Simulation summary

zinc blende GaAs, bismuth incorporated on the arsenic sublattice, neutral by DFT-HSE06 -> shortest Bi–Ga distance around Bi (×4) 2.63 Å, longitudinal force constant ΦL(Bi–Ga) for the 4 Ga atoms nearest to Bi 6.9 eV/Å²